DFT results

- Y2AlIr3 [R-3m]: PBEsol volume 17.5 Å³/atom
- monoclinic Fe₅O₈ (iron oxide) [C2/m, no. 12]: r2SCAN shortest distance between two atoms 1.855 Å
- tetragonal Pt-Cu-Zn compound Pt₂CuZn [I4/mmm, no. 139], neutral platinum-site vacancy, calculated in a cell of 32 atoms: HSE06 density of states within about 0.4 eV of the Fermi level 0.274 states/eV per atom
- tetragonal Zr-Al compound Zr₃Al₂ [P4₂/mnm, no. 136]: r2SCAN lattice constant a 7.656 Å, lattice constant c 6.985 Å, density 5.315 g/cm³, mean distance to the nearest neighbour 2.783 Å, shortest distance between two atoms 2.617 Å; vs expt.: a = 7.63, c = 6.998 Å (Zr3Al2 type), density = 5.34 g/cm³ (X-ray density)
- orthorhombic Cd₂HgSe₂Te [Imm2, no. 44], bismuth on the tellurium site, sublattice concentration 1/5: HSE06 (remark: doubtful: it includes the strain energy of another functional's geometry) substitution energy 2.08 eV
- tetragonal Nb-Rh-Pt compound Nb₄RhPt₃ [P4/mmm, no. 123]: r2SCAN density of states within about 0.4 eV of the Fermi level 0.666 states/eV per atom
- monoclinic Nb6C5 [C2/m]: PBEsol density of states within about 0.4 eV of the Fermi level 0.343 states/eV per atom
- tetragonal Mg-Rh-In compound MgRh₃In₂ [P4/mmm, no. 123], cadmium on the indium site, sublattice concentration 1/8: PBEsol substitution energy 0.77 eV